First-principles data

Calculations on cubic Ru1 Ta1 Zn2 in Fm-3m, cubic with PBE yield a lowest q = 0 optical phonon frequency ν_opt (minus sign if imaginary) of 102.4 cm⁻¹.

With PBEsol, we obtain for cubic Co3 O4 Sr1 in Pm-3m, cubic a computed VBM–CBM gap of 0.0 eV.

Calculations on tetragonal C1 Cr1 N1 W1 in I-4m2, tetragonal (external pressure of 4 GPa) with LDA yield a DOS near E_F (about ±0.2 eV) of 0.671 states/eV per atom, a spin polarisation near the Fermi level of 13.26 % and a maximum site-projected spin moment of 1.603 μB.

With PET-OMAD-S (machine-learned potential), we obtain for tetragonal As2 Ga1 In3 Sb2 in P-4m2, tetragonal an average volume per atom of 30 Å³/atom.

Calculations on hexagonal Ac1 Br3 in P63/m, hexagonal with r2SCAN yield a total (electronic + ionic) dielectric constant of 8.

With PBEsol, we obtain for trigonal Co2 Ir1 Ni1 in P3m1, trigonal (remark: doubtful) a DOS near E_F (about ±0.2 eV) of 1.214 states/eV per atom.

With PBEsol, we obtain for tetragonal ordered Hf0.5Ti0.5Se2 in I41/amd, tetragonal a ΔH_f of -0.9 eV per atom.

Calculations on GeSn2N4 in P21/m (-1.5% uniaxial strain along [001]) with r2SCAN (remark: doubtful) yield an orientationally averaged effective hole mass (harmonic average) of 7.030 m_0.

With LDA, we obtain for trigonal Cd1 Hg1 Mg1 S3 in P3m1, trigonal (remark: without LO-TO splitting) an ω_max(Γ) of 360 cm⁻¹.

With r2SCAN, we obtain for tetragonal Ag6 In1 Sn1 in P4/mmm, tetragonal a unit-cell edge length a of 5.905 angstrom, a unit-cell parameter c of 4.271 angstrom, a ρ of 9.820 g cm⁻³, a ⟨d_NN⟩ of 2.941 angstrom, a d_min(Ag–first shell) of 2.929 angstrom and a largest Ag–ligand distance in the first coordination shell of 2.998 angstrom.

Calculations on trigonal Ag1 In1 in P3m1, trigonal (uniaxial strain ε = -0.8% along [0001]) with LDA (remark: doubtful) yield a DOS near E_F (about ±0.2 eV) of 0.330 states/eV per atom.

Calculations on tetragonal Cu1 In2 in P4/mmm, tetragonal (external pressure of 20 GPa) with PBEsol yield an average volume per atom of 17 Å³/atom.

With r2SCAN, we obtain for MgZn3SSe3 in Pm a d_min(S–first shell) of 2.350 angstrom and a largest S–ligand distance in the first coordination shell of 2.468 angstrom.

With r2SCAN, we obtain for TiTa2Si6 in C222 an average volume per atom of 14 Å³/atom.

With rSCAN, we obtain for TaVSiGe in Pmm2 a ΔH_f of -0.2 eV per atom.

Calculations on trigonal In4 S1 Se1 Te2 in P3m1, trigonal with PBE+D3(BJ) yield a bulk elastic modulus of 28 GPa.

With MACE-MPA-0 (machine-learned potential), we obtain for orthorhombic Fe2 Ni2 Pd1 Pt3 in Pmm2, orthorhombic (uniaxial strain ε = -0.8% along [001]) an average volume per atom of 14 Å³/atom.

With PBE, we obtain for monoclinic As3 Nb4 P5 Ta4 in Pm, monoclinic (uniaxial strain ε = -0.8% along [100]) an average volume per atom of 17 Å³/atom.

With LDA, we obtain for monoclinic Hf1 S1 Se1 in C2/m, monoclinic (remark: doubtful: it includes the strain energy of another functional's geometry) a ΔH_f of -1.5 eV per atom.

With rev-vdW-DF2, we obtain for NiPSe3 in R3 (-0.75% biaxial strain in the (0001) plane) a maximum site-projected spin moment of 0.889 μB, a strain energy per atom of 1.125 meV atom⁻¹ and an average in-plane normal stress (+ tensile, − compressive) of -1.114 GPa.

With PBEsol, we obtain for monoclinic Bi4 I1 O4 P1 in C2/m, monoclinic ((001) plane strained biaxially by -0.75%) a largest O–ligand distance in the first coordination shell of 2.406 angstrom and a perpendicular strain ε_⊥ along the (001) normal of 0.582 %.

With PBEsol, we obtain for orthorhombic Hf2 O6 Pb1 Sr1 in Pmm2, orthorhombic an average volume per atom of 14 Å³/atom.

Calculations on tetragonal C2 Co3 Mg2 Ni3 in P-4m2, tetragonal (biaxially strained by +3% in the (001) plane, cell otherwise fixed) with MACE-MPA-0 (machine-learned potential) yield a strain energy per atom of 22.03 meV atom⁻¹ and an average in-plane normal stress (+ tensile, − compressive) of 10.02 GPa.

Calculations on trigonal ordered W0.5Mo0.5Al5 in P312, trigonal (uniaxial strain ε = +1.5% along [1-100]) with optB88-vdW yield a DOS near E_F (about ±0.4 eV) of 0.183 states/eV per atom.

Calculations on hexagonal Mg1 O6 Pb1 Sc2 in P-6m2, hexagonal with LDA (remark: doubtful) yield an orientationally averaged effective hole mass (harmonic average) of 3.455 m_0.

With LDA, we obtain for cubic Ca2 Pb1 in Fm-3m, cubic a ΔH_f of -0.6 eV per atom. When Ca2 Pb1 (Pnma) is measured, the formation enthalpy is -215.6 kJ/mol, or -0.7448 eV/atom.

With GFN1-xTB (tight binding), we obtain for orthorhombic ordered AlP0.5As0.5 in Pmn21, orthorhombic (remark: without LO-TO splitting) an ω_max(Γ) of 406 cm⁻¹.

Calculations on CuAu-I ordered InGaAs2 in P-4m2 with r2SCAN yield an energy relative to the P3m1 phase of -19.32 meV atom⁻¹.

With MACE-MPA-0+D3(BJ) (machine-learned potential), we obtain for MgZn3S4 in P3m1 (+2% biaxial strain in the (0001) plane) a strain energy per atom of 6.618 meV atom⁻¹ and an average in-plane normal stress (+ tensile, − compressive) of 2.555 GPa.

With PBE, we obtain for tetragonal Al1 Bi2 O6 Ru1 in P4/mmm, tetragonal a total magnetic moment per atom of 0.1 μB per atom.

With PBEsol, we obtain for monoclinic Hf1 O8 W3 in C2/m, monoclinic an average volume per atom of 11 Å³/atom.

Calculations on trigonal La1 Lu1 O3 in P3m1, trigonal ((0001) plane strained biaxially by -0.8%) with GW (G₀W₀@PBE) (remark: doubtful: the result may have an error that comes from the set-up or the analysis) yield a computed VBM–CBM gap of 5.1 eV. Measurements on unstrained La1 Lu1 O3 (perovskite, Pnma) find an optical gap of 5.6 eV.